When N3Sn [R-3m] is calculated with PBEsol (remark: doubtful), the density of states within about 0.2 eV of the Fermi energy is 0.102 states/eV per atom.
When cubic Laves phase LaRh2 is calculated with PBEsol (remark: doubtful), the density of states within about 0.2 eV of the Fermi energy is 0.485 states/eV per atom.
We ran PBE on CuGaTi2 [I4/mmm] (on the lattice of Ti2CuAl) and found that its density of states within about 0.2 eV of the Fermi energy is 1.054 states/eV per atom, its avg. Fermi velocity v_F is 3.447 10⁵ m/s, its spin polarization near the Fermi level is -8.46 % and its maximum spin magnetic moment on a single atom is 0.281 μ_B.
We ran PBEsol on C2HfTi [I4_1/amd] and found that its density of states within about 0.2 eV of the Fermi energy is 0.146 states/eV per atom, its G_Hill is 182.4 GPa, its Young's modulus E in the Hill approximation is 441.2 GPa, its elastic constant C11 is 531.6 GPa, its elastic constant C12 is 109.2 GPa and its elastic constant C13 is 114.9 GPa.